Formula & Case & Method & Remark & Binding energy E$_{b}$ of the arsenic 3d5/2 level with respect to the vacuum level of the surface without adsorbates (calibrated to one measured line) [eV] \\
\hline
clean GaAs(110) surface & surface As atom (bonded to 3 Ga, and to Mg of the adsorbate; 0.2 Å below the adsorbate-free surface's top heavy atom) beside intact adsorbed MgCp2, coverage 0.74 × 10¹⁴ cm⁻² & PBEsol ΔSCF on r²SCAN+rVV10 geometries & its lab check passed, but had no case like this; partly dissociated, with a bond stretched by over 18%; its calibration, in a metal, may not carry over & 45.60 \\